Q: What does harmonic transition-state theory on optB88-vdW//rev-vdW-DF2 give for Rh(CH3C(O)CHC(CH2)O)(C2H4)2(ads) → Rh(C2H4)2(ads) + CH3C(O)CHC(CH2)O(ads) on Rh(111) (remark: the same calculation in rev-vdW-DF2 missed its lab check on barriers)?
A: The log10 of the forward rate constant in s⁻¹ at 200 °C is 9.7, the log10 of the forward rate constant in s⁻¹ at 300 °C is 10.4, the log10 of the forward rate constant in s⁻¹ at 400 °C is 10.9 and the lg(k_rev/s⁻¹) at 300 °C, site-normalised, unit coverages is 9.4.

Task: estimate the harmonic transition-state theory on optB88-vdW//rev-vdW-DF2 result for the reaction CH2NH2* → CH2* + NH2* on Si-terminated IrSi(011) (axes b < a < c) (remark: the same calculation in rev-vdW-DF2 missed its lab check on barriers).
Answer: log10 of the forward rate constant in s⁻¹ at 200 °C 7.3, log10 of the forward rate constant in s⁻¹ at 300 °C 8.4, log10 of the forward rate constant in s⁻¹ at 400 °C 9.2 and lg(k_rev/s⁻¹) at 300 °C, site-normalised, unit coverages 2.7

Task: estimate the harmonic transition-state theory on optB88-vdW//rev-vdW-DF2 result for the decomposition of *I2 to 2 *I over tetragonal MoSi2(112) with silicon termination (remark: the same calculation in rev-vdW-DF2 missed its lab check on barriers; the saddle is mainly another motion than the bond's breaking).
Answer: log10 of the forward rate constant in s⁻¹ at 200 °C 11.8, log10 of the forward rate constant in s⁻¹ at 300 °C 11.9, log10 of the forward rate constant in s⁻¹ at 400 °C 11.9, lg(k_rev/s⁻¹) at 300 °C, site-normalised, unit coverages -5.2 and log10 γ at 300 °C, γ = reaction probability per gas-surface collision 0.0

Q: What does harmonic transition-state theory on r2SCAN+rVV10//rev-vdW-DF2 give for the bond scission of adsorbed CF3C(O)2CHC(O)CF2O that gives CF2C(O)CHC(CF3)(O)O* and O* on copper (111) (remark: the same calculation in rev-vdW-DF2 missed its lab check on barriers)?
A: The log10 of the forward rate constant in s⁻¹ at 200 °C is -5.1, the log10 of the forward rate constant in s⁻¹ at 300 °C is -1.9, the log10 of the forward rate constant in s⁻¹ at 400 °C is 0.3 and the lg(k_rev/s⁻¹) at 300 °C, site-normalised, unit coverages is 7.3.

Task: estimate the harmonic transition-state theory on optB88-vdW//rev-vdW-DF2 result for the reaction SiHN(CH3)2* → SiN(CH3)2* + H* on Si-terminated Mo5Si3(110) (remark: the same calculation in rev-vdW-DF2 missed its lab check on barriers).
Answer: log10 of the forward rate constant in s⁻¹ at 200 °C 8.5, log10 of the forward rate constant in s⁻¹ at 300 °C 9.3, log10 of the forward rate constant in s⁻¹ at 400 °C 9.9 and lg(k_rev/s⁻¹) at 300 °C, site-normalised, unit coverages 5.8

Q: What does harmonic transition-state theory on optB88-vdW//rev-vdW-DF2 give for the reaction SiCl2I2* → SiClI2* + Cl* on Si-terminated MnP-type RhSi(011) (axes b < a < c) (remark: the same calculation in rev-vdW-DF2 missed its lab check on barriers; a reactant or product has no intact minimum; further bonds break past the saddle)?
A: The log10 of the forward rate constant in s⁻¹ at 200 °C is 10.2, the log10 of the forward rate constant in s⁻¹ at 300 °C is 10.7, the log10 of the forward rate constant in s⁻¹ at 400 °C is 11.0 and the log10 γ at 300 °C, γ = reaction probability per gas-surface collision is 0.0.

Q: What does harmonic transition-state theory on optB88-vdW//rev-vdW-DF2 give for dissociation of adsorbed SiHCl2 into SiHCl* and Cl* on Si-terminated CoSi2(111) (remark: the same calculation in rev-vdW-DF2 missed its lab check on barriers)?
A: The log10 of the forward rate constant in s⁻¹ at 200 °C is 10.0, the log10 of the forward rate constant in s⁻¹ at 300 °C is 10.5, the log10 of the forward rate constant in s⁻¹ at 400 °C is 10.8 and the lg(k_rev/s⁻¹) at 300 °C, site-normalised, unit coverages is 10.9.

Task: estimate the harmonic transition-state theory on RPBE//rev-vdW-DF2 result for SiBrI2(ads) → SiI2(ads) + Br(ads) on TiSi(210) (Si termination, b < c < a setting) (remark: no saddle was found on the path).
Answer: log10 of the forward rate constant in s⁻¹ at 200 °C 12.5, log10 of the forward rate constant in s⁻¹ at 300 °C 12.6 and log10 of the forward rate constant in s⁻¹ at 400 °C 12.7

Q: What does harmonic transition-state theory on RPBE//rev-vdW-DF2 give for the reaction CH3C(CH2)N* → CH3C(CH)N* + H* on Mo(111)?
A: The log10 of the forward rate constant in s⁻¹ at 200 °C is 10.8, the log10 of the forward rate constant in s⁻¹ at 300 °C is 11.2, the log10 of the forward rate constant in s⁻¹ at 400 °C is 11.5 and the lg(k_rev/s⁻¹) at 300 °C, site-normalised, unit coverages is 4.7.

Q: What does harmonic transition-state theory on r2SCAN+rVV10//rev-vdW-DF2 give for the reaction Ru(C2H5)Cl(CO)3* → Ru(C2H4)Cl(CO)3* + H* on Al-terminated RuAl(100) (remark: the same calculation in rev-vdW-DF2 missed its lab check on barriers)?
A: The log10 of the forward rate constant in s⁻¹ at 200 °C is -2.5, the log10 of the forward rate constant in s⁻¹ at 300 °C is 0.1, the log10 of the forward rate constant in s⁻¹ at 400 °C is 1.9 and the lg(k_rev/s⁻¹) at 300 °C, site-normalised, unit coverages is 5.0.

Q: What does harmonic transition-state theory on rev-vdW-DF2 give for the reaction Cu(cod)* → Cu* + cod* on Al-terminated θ-CuAl2(001) (cod: 1,5-cyclooctadiene) (remark: this method missed its lab check on barriers; the saddle has no imaginary mode on a rigid slab; the surface itself rearranges)?
A: The log10 of the forward rate constant in s⁻¹ at 200 °C is 6.0, the log10 of the forward rate constant in s⁻¹ at 300 °C is 7.2 and the log10 of the forward rate constant in s⁻¹ at 400 °C is 8.1.

Q: What does harmonic transition-state theory on r2SCAN+rVV10//rev-vdW-DF2 give for the elementary step CH3CH(CH3)NCHCH3* → CH3CH(CH3)NCCH3* + H* at the Al/Ni-terminated (110) surface of NiAl (remark: the same calculation in rev-vdW-DF2 missed its lab check on barriers)?
A: The log10 of the forward rate constant in s⁻¹ at 200 °C is 9.1, the log10 of the forward rate constant in s⁻¹ at 300 °C is 9.6, the log10 of the forward rate constant in s⁻¹ at 400 °C is 9.9, the lg(k_rev/s⁻¹) at 300 °C, site-normalised, unit coverages is 5.7 and the log10 γ at 300 °C, γ = reaction probability per gas-surface collision is 0.0.

Task: estimate the harmonic transition-state theory on optB88-vdW//rev-vdW-DF2 result for the reaction W(CO)4* → W(CO)3* + CO* on Si-terminated tetragonal WSi2(112) (remark: the same calculation in rev-vdW-DF2 missed its lab check on barriers; no saddle, as the path falls straight to the products).
Answer: log10 of the forward rate constant in s⁻¹ at 200 °C 10.5, log10 of the forward rate constant in s⁻¹ at 300 °C 11.0, log10 of the forward rate constant in s⁻¹ at 400 °C 11.4 and lg(k_rev/s⁻¹) at 300 °C, site-normalised, unit coverages 7.9

Task: estimate the harmonic transition-state theory on optB88-vdW//rev-vdW-DF2 result for the surface reaction CH2NC(CH3)NCH* → CH2NC(CH3)NC* + H* on the Ni-terminated δ-Ni2Si(100) surface (axes b < a < c) (remark: the same calculation in rev-vdW-DF2 missed its lab check on barriers).
Answer: log10 of the forward rate constant in s⁻¹ at 200 °C 7.1, log10 of the forward rate constant in s⁻¹ at 300 °C 8.2, log10 of the forward rate constant in s⁻¹ at 400 °C 9.0 and lg(k_rev/s⁻¹) at 300 °C, site-normalised, unit coverages 8.8

Task: estimate the harmonic transition-state theory on rev-vdW-DF2 result for scission of surface-bound CH2C into surface-bound CH2 and a carbon adatom on the Hf/N termination of HfN(100) (remark: this method missed its lab check on barriers; the program warned about an electronic state; the barrier may be too low, as DFT didn't follow the whole path).
Answer: log10 of the forward rate constant in s⁻¹ at 200 °C -3.7, log10 of the forward rate constant in s⁻¹ at 300 °C -0.8, log10 of the forward rate constant in s⁻¹ at 400 °C 1.2 and lg(k_rev/s⁻¹) at 300 °C, site-normalised, unit coverages 4.9

Q: What does harmonic transition-state theory on rev-vdW-DF2 give for the dissociation of adsorbed CCCCC into adsorbed CCC and C2 on the Al-terminated Al3Ta(110) surface (remark: this method missed its lab check on barriers)?
A: The log10 of the forward rate constant in s⁻¹ at 200 °C is 3.0, the log10 of the forward rate constant in s⁻¹ at 300 °C is 4.7, the log10 of the forward rate constant in s⁻¹ at 400 °C is 6.0 and the lg(k_rev/s⁻¹) at 300 °C, site-normalised, unit coverages is -3.7.

Task: estimate the harmonic transition-state theory on rev-vdW-DF2 result for the reaction SiClI3* → SiClI2* + I* on Si-terminated ZrSi2(021) (axes c < a < b) (remark: this method missed its lab check on barriers; the path may rise further; only an estimate, as no saddle converged).
Answer: log10 of the forward rate constant in s⁻¹ at 200 °C 12.2, log10 of the forward rate constant in s⁻¹ at 300 °C 12.1, log10 of the forward rate constant in s⁻¹ at 400 °C 12.1, lg(k_rev/s⁻¹) at 300 °C, site-normalised, unit coverages -2.5 and log10 γ at 300 °C, γ = reaction probability per gas-surface collision 0.0

Task: estimate the harmonic transition-state theory on RPBE//rev-vdW-DF2 result for the reaction Al(N(CH3)2)2(acac)* → Al(N(CH3)2)(acac)* + N(CH3)2* on Al/Ir-terminated IrAl(110) (acac: acetylacetonate) (remark: the reactant is unbound in this method, so this means little).
Answer: log10 of the forward rate constant in s⁻¹ at 200 °C 6.6, log10 of the forward rate constant in s⁻¹ at 300 °C 7.8 and log10 of the forward rate constant in s⁻¹ at 400 °C 8.7

Q: What does harmonic transition-state theory on rev-vdW-DF2 give for the reaction Co(EtCp)* → Co(cyclo[C(CHCH3)CHCHCHCH])* + H* on Co(0001) (remark: this method missed its lab check on barriers; the barrier may be too low, as DFT didn't follow the whole path)?
A: The log10 of the forward rate constant in s⁻¹ at 200 °C is 4.8, the log10 of the forward rate constant in s⁻¹ at 300 °C is 6.1, the log10 of the forward rate constant in s⁻¹ at 400 °C is 7.0 and the lg(k_rev/s⁻¹) at 300 °C, site-normalised, unit coverages is 6.2.

Task: estimate the harmonic transition-state theory on RPBE//rev-vdW-DF2 result for SiCl2SiCl3* → SiCl3* + SiCl2* on the Sc/Si-terminated ScSi(010) surface (lattice parameters c < a < b) (remark: a bond is so stretched that an adsorbate may be little more than its pieces; only an estimate, as no saddle converged; further bonds break past the saddle).
Answer: log10 of the forward rate constant in s⁻¹ at 200 °C 13.0, log10 of the forward rate constant in s⁻¹ at 300 °C 13.1 and log10 of the forward rate constant in s⁻¹ at 400 °C 13.1

Task: estimate the harmonic transition-state theory on optB88-vdW//rev-vdW-DF2 result for the dissociation of adsorbed CH3CHC into adsorbed CH2CHC and H on Ni/Si-terminated NiSi(010) (b < a < c setting) (remark: the same calculation in rev-vdW-DF2 missed its lab check on barriers).
Answer: log10 of the forward rate constant in s⁻¹ at 200 °C 3.6, log10 of the forward rate constant in s⁻¹ at 300 °C 5.1, log10 of the forward rate constant in s⁻¹ at 400 °C 6.2 and lg(k_rev/s⁻¹) at 300 °C, site-normalised, unit coverages 3.1

Task: estimate the harmonic transition-state theory on optB88-vdW//rev-vdW-DF2 result for the conversion of adsorbed CH2C(CH)CH2 and adsorbed oxygen into adsorbed CH2C(C)CH2 and adsorbed OH on Ru(10-15) (remark: the same calculation in rev-vdW-DF2 missed its lab check on barriers).
Answer: lg(k_f/s⁻¹) at 200 °C, site-normalised, unit coverages -3.0, lg(k_f/s⁻¹) at 300 °C, site-normalised, unit coverages -0.1, lg(k_f/s⁻¹) at 400 °C, site-normalised, unit coverages 1.9 and lg(k_rev/s⁻¹) at 300 °C, site-normalised, unit coverages -3.6

Q: What does harmonic transition-state theory on RPBE//rev-vdW-DF2 give for the reaction Ti(N(CH3)2)(Cp)* → Ti(Cp)* + N(CH3)2* on Al-terminated γ-TiAl(110) (remark: may include the slab's own magnetism)?
A: The log10 of the forward rate constant in s⁻¹ at 200 °C is 3.8, the log10 of the forward rate constant in s⁻¹ at 300 °C is 5.5, the log10 of the forward rate constant in s⁻¹ at 400 °C is 6.6 and the lg(k_rev/s⁻¹) at 300 °C, site-normalised, unit coverages is 4.4.

Q: What does harmonic transition-state theory on rev-vdW-DF2 give for the reaction C2* → 2 C* on Mo/N-terminated β-Mo2N(001) (remark: this method missed its lab check on barriers; the saddle has no imaginary mode on a rigid slab; a lower path, on which other bonds change too, may exist)?
A: The log10 of the forward rate constant in s⁻¹ at 200 °C is -6.5, the log10 of the forward rate constant in s⁻¹ at 300 °C is -3.1, the log10 of the forward rate constant in s⁻¹ at 400 °C is -0.7 and the lg(k_rev/s⁻¹) at 300 °C, site-normalised, unit coverages is -16.8.

Q: What does harmonic transition-state theory on rev-vdW-DF2 give for the conversion of adsorbed CH3C and adsorbed oxygen into adsorbed CH2C and adsorbed OH on Ni(111) (remark: this method missed its lab check on barriers)?
A: The lg(k_f/s⁻¹) at 200 °C, site-normalised, unit coverages is 0.2, the lg(k_f/s⁻¹) at 300 °C, site-normalised, unit coverages is 2.4, the lg(k_f/s⁻¹) at 400 °C, site-normalised, unit coverages is 3.9 and the lg(k_rev/s⁻¹) at 300 °C, site-normalised, unit coverages is 6.4.

Task: estimate the harmonic transition-state theory on r2SCAN+rVV10//rev-vdW-DF2 result for the elementary step CoCl2* → CoCl* + Cl* at the Co/Si-terminated (100) surface of CoSi (remark: the same calculation in rev-vdW-DF2 missed its lab check on barriers; the energy of spin polarization is rev-vdW-DF2's; the slab's lower magnetic state isn't used).
Answer: log10 of the forward rate constant in s⁻¹ at 200 °C 4.9, log10 of the forward rate constant in s⁻¹ at 300 °C 6.3, log10 of the forward rate constant in s⁻¹ at 400 °C 7.3, lg(k_rev/s⁻¹) at 300 °C, site-normalised, unit coverages 11.0 and log10 γ at 300 °C, γ = reaction probability per gas-surface collision 0.0

Task: estimate the harmonic transition-state theory on rev-vdW-DF2 result for the elementary step CH3C* + * → CH3* + C* on Ir(211) (remark: this method missed its lab check on barriers).
Answer: log10 of the forward rate constant in s⁻¹ at 200 °C -2.3, log10 of the forward rate constant in s⁻¹ at 300 °C 0.5, log10 of the forward rate constant in s⁻¹ at 400 °C 2.5 and lg(k_rev/s⁻¹) at 300 °C, site-normalised, unit coverages 2.4

Q: What does harmonic transition-state theory on rev-vdW-DF2 give for the reaction W((CH3)3CN)2(N(CH3)2)2* + H* → W((CH3)3CN)2(N(CH3)2)* + HN(CH3)2* on W(110) (remark: this method missed its lab check on barriers)?
A: The lg(k_f/s⁻¹) at 200 °C, site-normalised, unit coverages is -1.6, the lg(k_f/s⁻¹) at 300 °C, site-normalised, unit coverages is 1.2, the lg(k_f/s⁻¹) at 400 °C, site-normalised, unit coverages is 3.2 and the lg(k_rev/s⁻¹) at 300 °C, site-normalised, unit coverages is -1.1.

Task: estimate the harmonic transition-state theory on r2SCAN+rVV10//rev-vdW-DF2 result for the reaction Ti(CH3CH(CH3)O)(NH3)* → Ti(NH3)* + CH3CH(CH3)O* on N/Ti-terminated TiN(100) (remark: the same calculation in rev-vdW-DF2 missed its lab check on barriers).
Answer: log10 of the forward rate constant in s⁻¹ at 200 °C -1.5, log10 of the forward rate constant in s⁻¹ at 300 °C 1.2 and log10 of the forward rate constant in s⁻¹ at 400 °C 3.1